First-principles data

TiCpCl3 dechlorination (TiCpCl3* + AlH(CH3)2* → TiCpCl2* + AlH(CH3)2Cl*) on the Al termination of γ-TiAl(110); optB88-vdW//rev-vdW-DF2 (remark: this method puts whole depositions too far uphill; a bond is so stretched that an adsorbate may be little more than its pieces); energy change of the surface reaction, each species adsorbed on its own: -0.86 eV
H-covered Si(001)-2×1, with its top two layers of Ge, reaction H* + H* → H2(g) (recombinative desorption) with one atom from each of two neighbouring top atoms that aren't dimerised (GeH-H and GeH-H), lateral cell area of 2.36 nm²; transition-state theory on HSE06-D3(BJ)//r2SCAN+rVV10 with a ωB97M-V cluster correction (remark: r2SCAN+rVV10 missed its lab check on barriers; a lower path may exist); base-10 logarithm of the barrier-crossing rate constant in s⁻¹ at 400 °C: -1.9; base-10 logarithm of the barrier-crossing rate constant in s⁻¹ at 600 °C: 1.9; base-10 logarithm of the barrier-crossing rate constant in s⁻¹ at 800 °C: 4.3; base-10 logarithm of the barrier-crossing rate constant in s⁻¹ at 1000 °C: 5.9
Al substituting for Sc at the Σ5 (210)[001] symmetric tilt grain boundary in L12 Al3Sc, one antisite atom per 1.12 nm²; RPBE (remark: not checked against measurements); E_seg(free surface) − E_seg(interface) per antisite atom in the Rice-Wang model, with E_seg negative if bound and the most stable site on either fracture surface: -0.36 eV
gas-phase ion-pair dissociation e⁻ + IrHCl2 → IrHCl⁺ + Cl⁻ + e⁻; r2SCAN-D4//ωB97X-D3(BJ) (remark: not checked against measurements); reaction threshold energy from thermochemistry at 0 K: 9.47 eV
hexagonal zinc oxide ZnO (space group P6_3mc, hexagonal), I1-type BSF on (0001), at an electron carrier density ne of 10×10^20 cm^-3; DFT-r2SCAN; normal displacement across the fault (positive for expansion): 0.01 Å
AlH2Cl adsorbed on Al-terminated Al3Ta(110); detailed balance with unit sticking on rev-vdW-DF2 (remark: this method missed its lab check on binding energies); log10 of the desorption rate constant in s⁻¹ at 200 °C: -4.5; log10 of the desorption rate constant in s⁻¹ at 300 °C: -0.8; log10 of the desorption rate constant in s⁻¹ at 400 °C: 1.8
InGaZnO4 with an amorphous structure, O atom (bonded to 1 Ga and 2 Zn; to 1 In, 1 Ga and 2 Zn without the defect; 3.16 Å from the defect) at interstitial H (charge +1; as a hydroxyl; nearest metals Zn at 2.3 Å, Ga at 2.5 Å, Zn at 2.6 Å, Ga at 2.7 Å and Zn at 3.4 Å); HSE06 on r2SCAN geometries (remark: such values missed their lab check; a learned potential made the glass; the sign means little, as η is near 1); oxygen-17 quadrupolar coupling C_Q: -3.68 MHz
cubic intermetallic NiAl (space group Pm-3m, cubic), [1-10] step on the (110) surface, single-height step on vicinal (2 2 -1) with 5.7 Å wide terraces, no reconstruction, PBEsol lowest-energy edge at midpoint chemical potentials, minimum coordination number 7 at Al, 0.5 extra Al atoms per repeat unit with respect to the bulk and terraces, at the Al site with coordination number 10 within 2.98 Å; DFT-PBEsol; atomic shift from the bulk-truncated position perpendicular to the vicinal plane (positive toward the vacuum): 0.12 Å; mean signed deviation of bond lengths from their bulk values: 1.0 %